Q: What does PET-OMat-S (machine-learned potential) give for tetragonal SrPd₄In₆ (space group I4̄2m)?
A: The elastic stiffness c44 is 25.32 GPa, the Poisson's ratio ν_H in the Hill approximation is 0.324, the longitudinal sound speed in the polycrystalline material is 3.745 km/s, the v_t (polycrystal) is 1.910 km/s and the elastic Debye temperature θ_D is 223.3 K.

Task: estimate the PET-OMat-S (machine-learned potential) result for hexagonal Sc₄GaC₂Bi (space group P6̄m2).
Answer: elastic stiffness c44 46.56 GPa, Poisson's ratio ν_H in the Hill approximation 0.227, longitudinal sound speed in the polycrystalline material 5.462 km/s, v_t (polycrystal) 3.247 km/s and elastic Debye temperature θ_D 406.4 K

Task: estimate the MACE-MPA-0 (machine-learned potential) result for hexagonal ZrNbW₂N₄ (space group P6̄m2) (remark: doubtful: it relaxed to a cell whose proportions differ from the given one's by over 8%).
Answer: elastic stiffness c44 112.3 GPa, Poisson's ratio ν_H in the Hill approximation 0.356, longitudinal sound speed in the polycrystalline material 5.438 km/s, v_t (polycrystal) 2.571 km/s and elastic Debye temperature θ_D 389.3 K

Q: What does r2SCAN give for rhombohedral LaYO₃ (lanthanum yttriate) (space group R3̄)?
A: The elastic stiffness c44 is 48.22 GPa, the Poisson's ratio ν_H in the Hill approximation is 0.328, the longitudinal sound speed in the polycrystalline material is 5.782 km/s, the v_t (polycrystal) is 2.928 km/s and the elastic Debye temperature θ_D is 387.4 K.

Q: What does MACE-MPA-0 (machine-learned potential) give for tetragonal CoCu (space group P4/nmm)?
A: The elastic stiffness c44 is 96.26 GPa, the Poisson's ratio ν_H in the Hill approximation is 0.299, the longitudinal sound speed in the polycrystalline material is 5.109 km/s, the v_t (polycrystal) is 2.734 km/s and the elastic Debye temperature θ_D is 402.5 K.

Q: What does EAM (force field) give for rhombohedral Ta₄Mo (space group R3̄m)?
A: The elastic stiffness c44 is 69.93 GPa, the Poisson's ratio ν_H in the Hill approximation is 0.330, the longitudinal sound speed in the polycrystalline material is 4.436 km/s, the v_t (polycrystal) is 2.232 km/s and the elastic Debye temperature θ_D is 287.2 K.

Task: estimate the PET-MAD-S 1.6 (machine-learned potential) result for tetragonal Au₈In (space group I4/mmm).
Answer: elastic stiffness c44 19.91 GPa, frequency of the highest optical mode at Γ in the computed cell 119.2 cm^-1, Poisson's ratio ν_H in the Hill approximation 0.424, longitudinal sound speed in the polycrystalline material 2.796 km/s, v_t (polycrystal) 1.013 km/s and elastic Debye temperature θ_D 130.2 K

Q: What does MACE-MPA-0 (machine-learned potential) give for trigonal Ge₃Si₃N₈ (space group P3)?
A: The elastic stiffness c44 is 97.54 GPa, the Poisson's ratio ν_H in the Hill approximation is 0.266 and the theoretical Vickers hardness (H_v, empirical model) is 15.58 GPa.

Q: What does r2SCAN give for tetragonal AgHg₂BSe₄ (space group I4̄)?
A: The elastic stiffness c44 is 19.42 GPa, the Poisson's ratio ν_H in the Hill approximation is 0.372, the longitudinal sound speed in the polycrystalline material is 3.408 km/s, the v_t (polycrystal) is 1.540 km/s and the elastic Debye temperature θ_D is 178.8 K.

Q: What does EAM (force field) give for rhombohedral Pd₂NiAu (space group R3̄m)?
A: The elastic stiffness c44 is 37.13 GPa, the Poisson's ratio ν_H in the Hill approximation is 0.388, the longitudinal sound speed in the polycrystalline material is 4.132 km/s, the v_t (polycrystal) is 1.769 km/s and the elastic Debye temperature θ_D is 243.3 K.

Task: estimate the MACE-MPA-0 (machine-learned potential) result for tetragonal Rh₈Co (space group I4/mmm) (remark: not the ground state).
Answer: elastic stiffness c44 181.3 GPa, Poisson's ratio ν_H in the Hill approximation 0.280, longitudinal sound speed in the polycrystalline material 6.330 km/s, v_t (polycrystal) 3.498 km/s and elastic Debye temperature θ_D 482.4 K

Task: estimate the PET-OMat-S (machine-learned potential) result for CaPd4Ge2 (space group P42/mnm).
Answer: elastic stiffness c44 48.94 GPa, Poisson's ratio ν_H in the Hill approximation 0.359, longitudinal sound speed in the polycrystalline material 4.440 km/s, v_t (polycrystal) 2.080 km/s and elastic Debye temperature θ_D 267.8 K

Q: What does PBEsol give for rhombohedral In₃Al₂N₂P₃ (space group R3m)?
A: The elastic stiffness c44 is 34.11 GPa, the Poisson's ratio ν_H in the Hill approximation is 0.311, the theoretical Vickers hardness (H_v, empirical model) is 6.030 GPa, the longitudinal sound speed in the polycrystalline material is 5.686 km/s, the v_t (polycrystal) is 2.976 km/s and the elastic Debye temperature θ_D is 370.6 K.

Task: estimate the PET-OMat-S (machine-learned potential) result for trigonal MgY₂Rh₃ (space group P3̄m1).
Answer: elastic stiffness c44 38.32 GPa, Poisson's ratio ν_H in the Hill approximation 0.333, longitudinal sound speed in the polycrystalline material 4.583 km/s, v_t (polycrystal) 2.293 km/s and elastic Debye temperature θ_D 289.1 K

Q: What does rVV10 give for rhombohedral Sb₂STe₂ (space group R3̄m)?
A: The elastic stiffness c44 is 19.96 GPa and the Poisson's ratio ν_H in the Hill approximation is 0.259.

Task: estimate the PET-MAD-S 1.6 (machine-learned potential) result for tetragonal Ti₄Mo₅ (space group I4/mmm).
Answer: elastic stiffness c44 32.77 GPa, frequency of the highest optical mode at Γ in the computed cell 261.8 cm^-1, Poisson's ratio ν_H in the Hill approximation 0.376, longitudinal sound speed in the polycrystalline material 5.113 km/s, v_t (polycrystal) 2.279 km/s and elastic Debye temperature θ_D 303.0 K